We ran HSE06 + SOC on n-type carriers in Bi1 S6 Sc3 in P2₁/m and found that its Seebeck coefficient at 600 K (doping 1e+18 per cm³) is -624 μV/K, its Seebeck coefficient at 600 K (doping 1e+19 per cm³) is -426 μV/K, its Seebeck coefficient at 600 K (doping 1e+20 per cm³) is -233 μV/K and its Seebeck coefficient at 600 K (doping 1e+21 per cm³) is -68 μV/K.